Ag2 Rb2 S4 Zr1 (space group C222, #21) was studied in r2SCAN+rVV10, where its formation energy from the elements equals -1.2 eV per atom. Within DFT (r2SCAN), Ag2 Cu1 S4 Sn1 (space group I-4, #82) is found to have a formation energy from the elements of -0.3 eV per atom. Within r2SCAN+rVV10, Ce1 Gd1 I2 Si2 (space group P3m1, #156) is found to have a formation energy from the elements of -1.2 eV per atom. O6 Pm2 Pr1 Rb3 (space group C2/m, #12) was studied in DFT (r2SCAN), where its formation energy from the elements equals -2.8 eV per atom.